With DFT-r2SCAN, we obtain for BaPb5Sr2Ta4O18 [P-6] a directionally averaged hole effective mass (harmonic mean) of 1.215 mₑ, a highest zone-center phonon frequency of the computed cell of 814.1 cm-1 and a ΔE_mix vs. P63/m Ba3SrTa2O9 and P63/m Pb3SrTa2O9 of -6.414 meV per atom. With DFT-r2SCAN, we obtain for Ba2CuO2F [R-3m, rhombohedral] (remark: doubtful) a directionally averaged hole effective mass (harmonic mean) of 5.846 mₑ. Calculations on Ca3W2O9 [R-3m, rhombohedral] with DFT-r2SCAN (remark: doubtful) yield a directionally averaged hole effective mass (harmonic mean) of 1.391 mₑ. With SG4, we obtain for PbAl2S4 [I422, tetragonal] a directionally averaged hole effective mass (harmonic mean) of 1.024 mₑ, a modulus of rigidity (Hill average) of 25.33 GPa, a Young's modulus E in the Hill approximation of 63.79 GPa, a single-crystal elastic constant C11 of 65.03 GPa and a single-crystal elastic constant C12 of 28.64 GPa.